Compound	System	Method	Remark	Result
ferroelectric o-phase (Pca21) Hf₀.₅Zr₀.₅O₂ (001) layer between two grounded Ti-terminated TiN (111) contacts	8 cation planes thick, ordered alloy, rock-salt TiN strained to fit the film, abrupt single-domain model, polarization counted from cubic fluorite, polarized from bottom to top, with one O moved from the film's outermost layer into the electrode at the top interface, one per 79 Å², neutral cell	r2SCAN+rVV10	not checked against measurements; an electrode reconstructed; the defect may be spread over several sites; the film became distorted at an interface	relaxed vacancy–Zr nearest-neighbor distance 2.03 Å; relaxed vacancy–O nearest-neighbor distance 2.34 Å; relaxed vacancy–Hf nearest-neighbor distance 1.87 Å; relaxed d_min(O–Ti) for the moved O 2.13 Å; distance from the moved O to the nearest O (after relaxation) 2.94 Å; relaxed d_min(O–N) for the moved O 2.98 Å
a shorted capacitor of polar (Pca21) ZrO2 (001) between Al(110) electrodes	8 cation planes thick, fcc Al strained to fit the film, abrupt single-domain model, polarization counted from cubic fluorite, polarized from bottom to top, with one O moved from the film's outermost layer into the electrode at the top interface, one per 80 Å², neutral cell	r2SCAN+rVV10	not checked against measurements; the electrode is strained by up to 6.5%; an electrode reconstructed	relaxed vacancy–Zr nearest-neighbor distance 1.85 Å; relaxed vacancy–O nearest-neighbor distance 2.48 Å; relaxed vacancy–Al nearest-neighbor distance 1.65 Å; distance from the moved O to the nearest O (after relaxation) 2.67 Å; relaxed d_min(O–Al) for the moved O 1.76 Å
ferroelectric Pca2_1 ZrO₂(111) film sandwiched between Ru(0001) electrodes under short-circuit conditions	6 cation planes thick, hcp Ru strained to fit the film, abrupt single-domain model, polarization counted from cubic fluorite, polarized from bottom to top, with one O vacancy just above cation plane 4 from the bottom (by its place in the cubic fluorite), on a site that is fourfold in the bulk, one per 46 Å², neutral cell	r2SCAN+rVV10	not checked against measurements	relaxed vacancy–Zr nearest-neighbor distance 2.16 Å; relaxed vacancy–O nearest-neighbor distance 2.43 Å